Relaxed structures from a DFT study of Be on Si's site at the C core of the 90° Shockley partial in SiC (F-43m)

They can include metastable forms and reference structures, such as a clean host or a free molecule. Learned potentials proposed many of the starting structures, and made any amorphous part.

The defect in the dipole's cell (BeC288Si287), relaxed in r2SCAN:
576
Lattice="15.0888 -15.1411 0.0158 16.9147 15.1411 -0.0209 0 0 12.3218" pbc="T T T"
Si 17.458 -12.283 0.011
C 12.052 -10.418 0.01
Si 13.837 -9.779 0.009
C 8.441 -7.889 0.016
C 15.65 -5.362 0.004
C 20.933 -5.37 0.003
Si 22.708 -4.777 0.012
Si 6.601 -4.696 0.011
C 22.764 -2.875 0.026
C 27.851 -2.914 0.002
C 6.526 -2.805 0.005
Si 2.876 -2.195 0.011
Si 14.035 -2.199 0.001
C 2.616 -0.307 0.032
C 14.29 -0.315 0.003
Si 0.811 0.322 0.005
Si 6.05 0.363 0.016
C 27.26 2.149 0.006
C 16.273 2.211 -0.002
Si 18.07 2.846 -0.003
Si 29.043 2.826 -0.006
Si 12.821 2.898 -0.002
C 18.15 4.735 0.001
C 23.544 4.671 0.026
C 12.866 4.762 0.002
Si 25.348 5.323 0.007
Si 14.627 5.378 0
Si 19.944 5.358 0.006
C 9.34 7.247 -0.01
C 14.637 7.253 0.002
C 19.965 7.254 0.002
Si 11.103 7.859 0.009
Si 16.399 7.888 -0.002
Si 21.754 7.888 0.006
C 11.081 9.723 0.034
C 16.365 9.774 -0.006
C 21.732 9.789 -0.004
Si 12.828 10.358 -0.001
Si 18.128 10.41 -0.008
C 18.033 12.299 -0.015
Si 24.547 -2.338 0.148
Si 10.912 0.5 0.137
Si 23.519 2.745 0.076
C 25.092 -0.501 0.675
Si 8.812 0.506 1.165
C 26.614 -0.5 1.343
C 9.411 -2.734 1.448
C 13.05 -12.937 1.548
C 14.738 -10.406 1.548
C 20.031 -10.364 1.529
Si 16.507 -9.77 1.547
C 11.13 -7.888 1.547
C 16.493 -7.883 1.544
C 21.777 -7.877 1.534
Si 12.932 -7.254 1.547
Si 23.548 -7.288 1.544
Si 18.264 -7.248 1.543
C 12.969 -5.353 1.546
C 18.296 -5.366 1.542
C 7.551 -5.3 1.547
Si 9.368 -4.662 1.508
Si 14.775 -4.73 1.545
Si 20.072 -4.75 1.544
C 20.154 -2.864 1.541
C 14.882 -2.837 1.546
Si 11.339 -2.153 1.526
Si 16.7 -2.204 1.539
C 22.171 -0.38 1.508
C 16.927 -0.316 1.531
Si 18.742 0.316 1.512
Si 30.176 0.309 1.516
C 3.26 2.23 1.533
C 13.645 2.217 1.539
C 18.95 2.203 1.533
C 8.446 2.32 1.464
Si 15.42 2.85 1.54
Si 20.779 2.81 1.545
Si 4.982 2.907 1.515
Si 10.198 2.948 1.522
C 15.494 4.736 1.54
C 20.842 4.712 1.544
C 26.242 4.663 1.541
C 10.218 4.797 1.534
Si 6.697 5.406 1.505
Si 11.988 5.382 1.539
Si 17.271 5.37 1.54
C 11.989 7.244 1.548
C 22.667 7.249 1.548
C 17.29 7.26 1.539
Si 13.747 7.873 1.542
Si 19.069 7.893 1.54
C 13.717 9.748 1.543
C 19.042 9.788 1.535
Si 15.464 10.395 1.534
Si 20.821 10.431 1.534
C 15.375 12.28 1.523
Si 17.112 12.93 1.523
C 16.889 14.821 1.52
Si 14.813 -12.296 1.55
Si 11.131 -9.805 1.553
Si 7.545 -7.233 1.559
C 23.545 -5.437 1.552
Si 25.299 -4.836 1.617
C 3.827 -2.813 1.555
Si 21.929 -2.272 1.558
Si 26.977 -2.342 1.557
Si 5.611 -2.144 1.567
C 5.337 -0.256 1.612
C 11.754 -0.301 1.588
Si 3.481 0.345 1.563
Si 13.497 0.327 1.558
Si 26.267 2.725 1.557
Si 22.651 5.326 1.569
C 25.27 -2.994 1.712
C 24.374 2.107 1.661
Si 23.919 0.232 1.901
C 9.089 -0.277 2.892
Si 8.601 -2.104 3.02
C 29.283 -0.339 3.018
Si 21.335 0.27 3.036
Si 27.409 0.257 2.979
Si 7.577 2.949 3.013
C 7.579 4.803 3.04
C 15.714 -12.926 3.089
Si 17.464 -12.285 3.092
C 12.05 -10.424 3.089
C 17.395 -10.401 3.086
Si 13.835 -9.783 3.088
Si 19.15 -9.758 3.08
C 8.442 -7.886 3.096
C 13.824 -7.888 3.086
C 19.133 -7.886 3.081
Si 15.61 -7.256 3.084
Si 20.898 -7.271 3.078
Si 10.237 -7.232 3.084
C 15.648 -5.366 3.083
C 20.907 -5.413 3.083
C 10.258 -5.304 3.07
Si 22.674 -4.844 3.089
Si 12.083 -4.705 3.086
Si 17.435 -4.734 3.082
Si 6.653 -4.638 3.093
C 22.68 -3.017 3.089
C 27.857 -2.91 3.103
C 12.166 -2.807 3.095
C 17.537 -2.846 3.08
C 6.647 -2.67 3.091
Si 2.869 -2.197 3.088
Si 14.025 -2.192 3.09
Si 19.328 -2.223 3.08
C 2.625 -0.306 3.087
C 14.292 -0.309 3.112
C 19.542 -0.332 3.061
Si 0.824 0.323 3.072
Si 10.861 0.346 3.09
Si 16.097 0.324 3.089
C 11.012 2.236 3.057
C 16.279 2.212 3.079
C 21.651 2.159 3.101
C 27.241 2.159 3.069
C 5.821 2.353 3.067
Si 18.077 2.845 3.077
Si 29.032 2.817 3.063
Si 12.786 2.853 3.073
C 12.846 4.731 3.077
C 18.155 4.738 3.079
C 23.543 4.681 3.131
Si 25.351 5.327 3.089
Si 9.342 5.401 3.07
Si 14.616 5.362 3.079
Si 19.951 5.362 3.084
C 14.63 7.242 3.079
C 9.339 7.254 3.077
C 19.976 7.266 3.079
Si 11.11 7.845 3.095
Si 16.395 7.883 3.078
Si 21.77 7.905 3.084
C 11.096 9.695 3.119
C 16.363 9.769 3.073
C 21.764 9.828 3.075
Si 12.832 10.353 3.091
Si 18.125 10.407 3.072
C 18.03 12.296 3.063
Si 14.471 12.912 3.057
Si 6.013 0.502 3.215
Si 23.527 2.759 3.192
Si 24.365 -2.354 3.265
C 23.841 -0.514 3.746
Si 8.105 0.511 4.249
C 22.304 -0.501 4.417
C 8.436 2.321 4.548
C 13.038 -12.94 4.624
Si 14.808 -12.301 4.629
C 14.734 -10.41 4.629
C 20.029 -10.362 4.629
Si 11.149 -9.783 4.63
Si 16.504 -9.774 4.627
C 11.14 -7.875 4.623
C 16.49 -7.887 4.625
C 21.779 -7.879 4.618
Si 18.261 -7.253 4.622
Si 23.549 -7.283 4.634
Si 7.544 -7.232 4.637
Si 12.937 -7.249 4.625
C 12.974 -5.353 4.621
C 18.29 -5.374 4.623
C 23.548 -5.429 4.639
C 7.55 -5.302 4.633
Si 20.065 -4.765 4.622
Si 9.366 -4.664 4.623
Si 14.778 -4.73 4.623
C 20.14 -2.89 4.621
C 3.809 -2.832 4.623
C 14.887 -2.841 4.624
C 9.403 -2.736 4.619
Si 21.914 -2.332 4.617
Si 26.965 -2.284 4.635
Si 16.7 -2.204 4.622
Si 5.576 -2.145 4.628
C 26.733 -0.388 4.56
C 16.936 -0.318 4.623
Si 3.418 0.335 4.647
Si 13.431 0.339 4.647
Si 18.738 0.317 4.607
Si 30.156 0.306 4.575
C 3.253 2.229 4.622
C 13.631 2.22 4.619
C 18.942 2.208 4.618
Si 15.416 2.848 4.616
Si 20.767 2.823 4.624
Si 26.338 2.802 4.641
Si 4.977 2.911 4.619
Si 10.191 2.901 4.596
C 15.49 4.735 4.619
C 20.835 4.723 4.628
C 26.278 4.708 4.623
C 10.214 4.765 4.605
Si 22.643 5.342 4.65
Si 6.699 5.402 4.592
Si 11.984 5.364 4.619
Si 17.269 5.368 4.618
C 11.992 7.223 4.626
C 17.288 7.257 4.618
C 22.663 7.259 4.63
Si 13.749 7.863 4.621
Si 19.067 7.889 4.619
C 13.724 9.735 4.621
C 19.038 9.781 4.612
Si 15.465 10.394 4.612
Si 20.815 10.422 4.613
C 15.379 12.284 4.6
Si 17.115 12.931 4.601
C 16.892 14.824 4.586
Si 25.309 -4.832 4.675
C 25.282 -2.979 4.73
Si 11.296 -2.155 4.65
C 5.163 -0.283 4.681
C 11.572 -0.27 4.694
C 24.555 2.137 4.747
Si 24.988 0.247 4.972
C 7.825 -0.284 5.96
Si 8.32 -2.138 6.093
C 19.634 -0.334 6.107
C 29.364 -0.343 6.129
Si 27.568 0.25 6.093
Si 21.512 0.261 6.056
C 21.683 2.161 6.14
C 5.872 2.257 6.144
Si 7.586 2.935 6.101
C 7.577 4.79 6.126
Si 9.343 5.386 6.145
C 18.033 12.299 6.146
Si 14.476 12.901 6.141
C 15.708 -12.927 6.171
Si 17.458 -12.284 6.172
C 12.053 -10.418 6.172
C 17.394 -10.397 6.168
Si 13.837 -9.779 6.17
Si 19.148 -9.741 6.162
C 8.442 -7.883 6.178
C 13.824 -7.884 6.167
C 19.138 -7.867 6.162
Si 15.61 -7.254 6.166
Si 20.909 -7.251 6.16
Si 10.242 -7.241 6.164
C 15.648 -5.363 6.165
C 20.931 -5.379 6.164
C 10.273 -5.329 6.151
Si 22.708 -4.786 6.182
Si 6.601 -4.695 6.172
Si 12.092 -4.716 6.162
Si 17.437 -4.732 6.163
C 22.76 -2.9 6.182
C 27.862 -2.923 6.161
C 6.526 -2.804 6.167
C 12.196 -2.825 6.161
C 17.543 -2.842 6.162
Si 2.876 -2.195 6.172
Si 14.035 -2.198 6.163
Si 19.345 -2.22 6.156
C 2.616 -0.308 6.194
C 14.29 -0.314 6.163
Si 0.811 0.321 6.167
Si 16.086 0.324 6.151
Si 6.05 0.362 6.177
C 16.272 2.212 6.158
C 27.266 2.151 6.17
C 11.068 2.345 6.152
Si 18.07 2.847 6.154
Si 23.537 2.756 6.223
Si 29.043 2.825 6.156
Si 12.82 2.897 6.159
C 18.149 4.736 6.16
C 23.546 4.682 6.191
C 12.865 4.761 6.163
Si 25.35 5.33 6.165
Si 14.626 5.377 6.161
Si 19.943 5.361 6.163
C 9.341 7.238 6.153
C 14.636 7.253 6.164
C 19.965 7.257 6.162
Si 11.111 7.836 6.166
Si 16.398 7.889 6.159
Si 21.754 7.89 6.167
C 11.098 9.681 6.18
C 16.365 9.774 6.155
C 21.732 9.79 6.157
Si 12.832 10.348 6.157
Si 18.128 10.41 6.153
Si 10.911 0.5 6.298
Si 24.542 -2.365 6.351
C 25.064 -0.521 6.798
Si 8.811 0.505 7.326
C 26.594 -0.512 7.488
C 9.411 -2.734 7.609
C 8.446 2.319 7.626
C 13.052 -12.938 7.709
Si 14.815 -12.296 7.712
C 14.738 -10.406 7.71
C 20.03 -10.365 7.69
Si 11.131 -9.807 7.712
Si 16.507 -9.77 7.708
C 11.13 -7.889 7.708
C 16.494 -7.882 7.705
C 21.777 -7.88 7.696
Si 12.931 -7.255 7.708
Si 23.547 -7.29 7.708
Si 7.544 -7.232 7.72
Si 18.266 -7.246 7.703
C 12.969 -5.353 7.708
C 18.298 -5.364 7.703
C 23.549 -5.448 7.712
C 7.551 -5.299 7.708
Si 9.368 -4.662 7.669
Si 14.776 -4.729 7.707
Si 20.076 -4.743 7.703
C 20.164 -2.859 7.698
C 3.826 -2.813 7.716
C 14.882 -2.836 7.709
Si 26.955 -2.365 7.716
Si 21.961 -2.278 7.729
Si 11.339 -2.152 7.687
Si 16.701 -2.204 7.7
Si 5.611 -2.144 7.729
C 22.17 -0.376 7.665
C 11.754 -0.301 7.75
C 16.929 -0.316 7.686
Si 3.481 0.344 7.725
Si 13.497 0.328 7.719
Si 18.747 0.315 7.654
Si 30.172 0.307 7.676
C 3.26 2.23 7.694
C 13.644 2.218 7.701
C 18.95 2.204 7.687
Si 26.27 2.721 7.711
Si 20.778 2.817 7.687
Si 4.982 2.906 7.677
Si 10.197 2.947 7.684
Si 15.419 2.851 7.7
C 15.493 4.736 7.702
C 20.84 4.717 7.701
C 26.24 4.661 7.7
C 10.218 4.794 7.697
Si 22.648 5.332 7.725
Si 6.697 5.405 7.667
Si 11.988 5.379 7.703
Si 17.27 5.371 7.7
C 11.99 7.238 7.713
C 17.29 7.26 7.7
C 22.666 7.253 7.71
Si 13.746 7.872 7.705
Si 19.069 7.893 7.7
C 13.716 9.746 7.706
C 19.042 9.788 7.696
Si 15.462 10.394 7.696
Si 20.821 10.432 7.696
C 15.375 12.279 7.685
Si 17.11 12.929 7.685
C 16.887 14.821 7.682
Si 25.315 -4.863 7.752
C 25.307 -3.069 7.82
C 5.337 -0.257 7.774
C 24.373 2.101 7.821
Si 23.905 0.226 8.027
C 9.09 -0.278 9.053
Si 27.396 0.246 9.124
C 12.048 -10.427 9.25
C 17.397 -10.398 9.247
Si 13.835 -9.783 9.248
Si 19.152 -9.754 9.241
C 13.825 -7.888 9.247
C 19.138 -7.879 9.242
Si 15.612 -7.254 9.245
Si 20.904 -7.259 9.238
Si 10.236 -7.234 9.244
C 15.651 -5.364 9.245
C 20.919 -5.397 9.241
C 10.258 -5.306 9.232
Si 22.69 -4.796 9.24
Si 12.082 -4.706 9.247
Si 17.439 -4.73 9.242
C 22.743 -2.961 9.231
C 17.545 -2.843 9.242
Si 2.868 -2.197 9.25
Si 19.34 -2.22 9.233
Si 8.601 -2.104 9.182
C 2.625 -0.306 9.248
C 19.528 -0.328 9.216
C 29.275 -0.34 9.177
Si 0.824 0.323 9.232
Si 16.098 0.324 9.246
Si 21.293 0.292 9.151
C 11.012 2.236 9.219
C 16.28 2.212 9.238
C 27.242 2.152 9.223
C 5.821 2.353 9.229
Si 18.077 2.844 9.233
Si 29.034 2.813 9.221
Si 7.577 2.95 9.174
Si 12.786 2.854 9.236
C 12.845 4.733 9.242
C 18.155 4.737 9.238
C 7.579 4.804 9.201
Si 25.347 5.323 9.245
Si 9.342 5.402 9.232
Si 14.616 5.363 9.241
Si 19.95 5.362 9.243
C 14.629 7.243 9.243
C 9.339 7.254 9.24
C 19.975 7.266 9.24
Si 16.394 7.883 9.24
Si 21.77 7.906 9.246
C 16.361 9.769 9.236
C 21.763 9.829 9.236
Si 18.124 10.407 9.234
C 18.028 12.296 9.225
Si 14.464 12.911 9.217
C 15.715 -12.925 9.251
Si 17.465 -12.284 9.253
C 8.441 -7.889 9.257
Si 6.653 -4.638 9.254
C 27.855 -2.909 9.264
C 12.166 -2.807 9.257
C 6.647 -2.67 9.252
Be 24.46 -2.731 9.315
Si 14.026 -2.192 9.251
C 14.293 -0.309 9.272
Si 10.862 0.346 9.251
C 21.631 2.171 9.252
Si 23.507 2.762 9.331
C 23.538 4.679 9.288
Si 11.108 7.848 9.261
C 11.093 9.694 9.285
Si 12.825 10.355 9.252
Si 6.013 0.503 9.376
C 23.641 -0.201 10.148
Si 8.105 0.512 10.411
C 22.284 -0.377 10.604
Si 21.99 -2.336 10.745
C 26.728 -0.386 10.72
Si 30.155 0.306 10.731
C 8.436 2.322 10.709
C 16.891 14.824 10.745
C 13.037 -12.94 10.784
Si 14.809 -12.3 10.789
C 14.735 -10.408 10.789
C 20.03 -10.359 10.79
Si 11.147 -9.79 10.79
Si 16.507 -9.77 10.787
C 11.137 -7.881 10.784
C 16.494 -7.882 10.786
C 21.78 -7.873 10.779
Si 12.936 -7.252 10.785
Si 23.549 -7.27 10.791
Si 7.543 -7.235 10.798
Si 18.268 -7.245 10.781
C 12.973 -5.355 10.782
C 18.302 -5.36 10.783
C 23.545 -5.416 10.796
C 7.55 -5.304 10.793
Si 25.295 -4.789 10.829
Si 9.365 -4.665 10.783
Si 14.779 -4.73 10.784
Si 20.082 -4.746 10.778
C 20.182 -2.851 10.78
C 3.809 -2.832 10.784
C 14.889 -2.841 10.784
C 9.403 -2.737 10.779
Si 26.935 -2.289 10.777
Si 11.296 -2.155 10.811
Si 16.702 -2.204 10.781
Si 5.576 -2.145 10.789
C 5.163 -0.282 10.842
C 16.933 -0.317 10.783
Si 3.419 0.336 10.807
Si 13.433 0.339 10.808
Si 18.727 0.32 10.768
C 3.254 2.231 10.783
C 13.633 2.22 10.78
C 18.937 2.208 10.779
Si 15.418 2.847 10.777
Si 20.755 2.826 10.783
Si 26.346 2.784 10.786
Si 4.978 2.913 10.78
Si 10.192 2.903 10.757
C 15.491 4.734 10.781
C 20.833 4.722 10.79
C 26.267 4.693 10.783
C 10.214 4.768 10.767
Si 22.641 5.34 10.81
Si 6.7 5.407 10.752
Si 11.983 5.37 10.784
Si 17.27 5.367 10.779
C 11.988 7.233 10.795
C 17.289 7.256 10.779
C 22.663 7.256 10.791
Si 13.747 7.867 10.785
Si 19.067 7.888 10.78
C 13.719 9.739 10.785
C 19.038 9.781 10.774
Si 15.462 10.395 10.774
Si 20.815 10.422 10.774
C 15.374 12.285 10.762
Si 17.112 12.931 10.762
C 25.261 -2.933 10.876
C 11.573 -0.271 10.855
C 24.526 2.114 10.89
Si 25.043 0.227 11.244
C 7.825 -0.284 12.12
C 15.708 -12.926 12.332
C 17.395 -10.395 12.328
Si 19.149 -9.738 12.322
C 13.825 -7.884 12.328
C 19.14 -7.863 12.323
Si 15.612 -7.253 12.327
Si 10.24 -7.244 12.325
Si 20.91 -7.247 12.319
C 10.272 -5.332 12.311
Si 12.092 -4.717 12.322
Si 17.44 -4.73 12.323
C 12.196 -2.825 12.321
C 17.548 -2.841 12.321
Si 19.348 -2.216 12.315
Si 8.32 -2.138 12.253
C 19.61 -0.329 12.279
C 29.369 -0.342 12.289
Si 16.086 0.323 12.315
Si 21.448 0.268 12.275
Si 27.583 0.251 12.257
C 21.666 2.157 12.305
C 5.873 2.258 12.304
C 11.069 2.345 12.313
Si 7.587 2.937 12.261
C 7.578 4.793 12.286
Si 9.344 5.392 12.304
Si 14.472 12.902 12.302
